Cu2AsBr [P3m1] by PBEsol+SOC => density of states within about 0.2 eV of the Fermi level 0.325 states/eV per atom, mean Fermi velocity 5.413 10⁵ m/s
AgCuSn intermetallic [I4/mmm], (001)-oriented surface, film thickness 12.8 Å by DFT (r2SCAN) (remark: doubtful) => density of states within about 0.2 eV of the Fermi level 0.308 states/eV per atom